{"formula": "CH3-terminated amorphous SiO2 (4.1 Si-CH3 nm⁻²)", "case": "N atom (in F2N; bonded to 2 F, and to C of the surface) of reacted NF3 (split into CH3F2N (with CH3 from the slab, with no bond to the surface) and F (on Si)), coverage 0.69 per nm²", "xc": "r2SCAN ΔSCF on r2SCAN+rVV10 geometries", "remark": "not checked against measurements; one small patch, and a learned potential made the glass; other products may be lower", "XPS chemical shift of N 1s vs. N bonded to 3 F in NF3(g) [eV]": -4.39, "initial-state term of ΔE_B(N 1s) relative to N attached to 3 F in NF3 gas [eV]": -3.13, "electronic relaxation part of the nitrogen 1s XPS shift, referenced to N attached to 3 F in NF3 vapour [eV]": -1.26}